Calculated properties

Formula  Space group  Theory  Result
I$_{4}$In$_{3}$Sc$_{3}$Te$_{4}$  #160  HSE06  calculated band gap 0.8 eV
DySbZr  #139  r2SCAN  energy of formation -0.9 eV/atom